Computed values

When the Y_{Si} defect in 4H-carborundum (4H polytype, charge 0, spin 1/2, on the quasi-cubic site of Si, about Cs symmetry, nucleus: C with 3 Si at 1.85 to 1.88 Å and 1 Y at 2.23 Å, with the most spin) is calculated with PBEsol on HSE06 geometries, the isotropic ¹³C hyperfine coupling constant is 44.8 MHz, the dipolar part of the ¹³C hyperfine interaction, (A∥ − A_iso)/2 is 38.4 MHz and the net unpaired spin inside the atomic Voronoi polyhedron is 0.406 electrons.
We ran LDA on r2SCAN+rVV10 geometries on a slab model of the tetragonal Hf0.5Zr0.5O2 (101) surface (P42/nmc, free-standing, 6 cation layers) (indexed on a 3.6 × 3.6 × 5.2 Å cell, Hf and Zr in alternate planes, bare, doped with 1 Si for Hf per 45 Å² cell, dopants in the outermost cation layer) (remark: not checked against measurements; the doped film is only metastable) and found that its Si solution energy E_sol (α-cristobalite as source, monoclinic HfO2 as by-product) is 0.629 eV per Si and its doping-induced change in the vacuum level difference (dopant-side surface minus opposite surface) is 0.78 eV.